Formula  Case  Functional  Remark  Result
free-standing (010) slab of polar orthorhombic (Pca21) HfO2 with 6 cation layers  polar axis c, 2×1 cell, bare, doped with 1 La for Hf and 1 interstitial H per 53 Å² cell, dopants in the middle layers  LDA on r2SCAN+rVV10 geometries  not checked against measurements; its sign can depend on which middle layer the dopants took  doping-induced change in the work function difference between faces (initially higher vacuum-level face minus initially lower) -0.66 eV
free-standing (111) slab of polar orthorhombic (Pca21) Hf0.5Zr0.5O2 with 6 cation layers  polar axis c, Hf and Zr in alternate planes, with 1 × (OH⁻ added on the positive face and H⁺ added on the negative face), doped with 1 Sr for Hf and 1 O vacancy per 45 Å² cell, dopants in the middle layers  LDA on r2SCAN+rVV10 geometries  not checked against measurements; the doped film is only metastable; includes a rearrangement of a face; sensitive to the arrangement of H; its sign can depend on which middle layer the dopants took  vacuum-level offset of the doped film minus that of the undoped film (positively polarized surface relative to negatively polarized surface) 0.99 eV
a free-standing (-111) film of 6 cation layers cut from monoclinic (P21/c) HfO2  with 2 H2O taken up on each face, doped with 2 Gd for Hf and 1 O vacancy per 44 Å² cell, dopants in the second cation layer  PBEsol on r2SCAN+rVV10 geometries  not checked against measurements; sensitive to the arrangement of H  Δ(E_vac,near − E_vac,far) on doping (faces near to and far from the dopants) -0.36 eV
free-standing (001) slab of polar orthorhombic (Pca21) ZrO2 with 6 cation layers  polar axis c, 1×2 cell, with 2 × (OH⁻ added on the positive face and H⁺ added on the negative face), doped with 1 Al for Zr and 1 F for O per 53 Å² cell, dopants in the outermost cation layer at the polarization's positive face  r2SCAN on r2SCAN+rVV10 geometries  not checked against measurements; sensitive to the arrangement of H  vacuum-level offset of the doped film minus that of the undoped film (positively polarized surface relative to negatively polarized surface) -0.09 eV